DFT results

- CuAlSe2 [Pm], at 0.5 GPa: LDA softest optical mode frequency at q = 0 (negative if unstable) 58.37 cm^-1
- Ti2Sn3C5 [R3m, no. 160]: PET-OMAD-S (machine-learned potential) B0 141 GPa
- Hf3Ni [P4/mmm, no. 123]: HSE Debye temperature ΘD from the average sound velocity 244.4 K
- InAl3Ga2N6 [Cm], +3% biaxial strain in the (001) plane: GGA-PBEsol softest optical mode frequency at q = 0 (negative if unstable) 139.0 cm^-1, mean electronic dielectric constant ε∞ 5.653, n_avg (long-wavelength limit, mean over directions) 2.377